DFT results

monoclinic hafnium(IV) oxide, Ca_Hf-Ti_Hf pair / HSE06 / pairing energy (positive if bound) for E_F at midgap: 0.35 eV / pairing energy (positive if bound) for E_F at the CBM: -0.69 eV